{"compound": "HfCp2Me2 adsorbed on TiN(111), with a full layer of O in the places of the next N, and H on one O in three", "system": "coverage 1.08 per nm², intact", "method": "r2SCAN+rVV10", "remark": "not checked against measurements; an idealized termination", "adsorbate binding energy Eb (more negative = stronger binding) [eV]": -1.02}
{"compound": "second transition state in the aqueous cleavage of the Si-N bond of SiH3-NHSiH3 (a cluster model of hydrogen-rich nitride or polysilazane) by water", "system": "3 further explicit waters, in pure water, associative path; at this point: Si-O forms", "method": "ωB97M-V/SMD//B3LYP-D4", "WBI(Si–N_leaving)": 0.53, "charge of the central Si in Knizia's intrinsic atomic orbital scheme [e]": 0.99, "leaving N atom charge (IAO) [e]": -0.93, "Si-O Wiberg bond order (forming bond)": 0.07}
{"compound": "bare Cu(111) slab", "system": "reaction Hf(MeCp)2Me(OMe) → Hf(MeCp)2(OMe)* + Me* (Hf(MeCp)2Me(OMe) = methoxo(methyl)bis(methylcyclopentadienyl)hafnium) at a full inhibitor layer of butanethiol (bound by BuSH → C4H9S* + ½ H2; 6.1 per nm²), less one molecule per cell,, 1.48 nm² cell", "method": "r2SCAN+rVV10", "remark": "not checked against measurements; a product has no bond to the surface, and might desorb; a surface atom is drawn up, over an unknown barrier", "ΔEr for forming the adsorbed products from the non-interacting reactants [eV]": 1.33}
{"compound": "N_O in amorphous In-Ga-Zn-O (In:Ga:Zn = 4:1:1)", "system": "at an O site originally bonded to In at 2.08 Å, In at 2.12 Å, In at 2.13 Å", "method": "HSE06 (relaxed in HSE06)", "remark": "a learned potential made the glass; not checked against measurements, and a related check on crystals missed; one site in one model", "ΔE for filling V_O with ½N2 (q = 0 → -1, EF = E_CBM, negative if favorable) [eV]": 1.76, "ΔE for filling V_O with ½N2 (q = +2 → -1, EF = E_CBM, negative if favorable) [eV]": 2.08}